We ran ωB97X-D3(BJ) on gaseous GeH3F⁻ (doublet, anion of: fluorogermane) (remark: the ion is at best metastable) and found that its maximum Hirshfeld Nα − Nβ on one H atom is 0.17 and its Hirshfeld spin density on F is 0.14.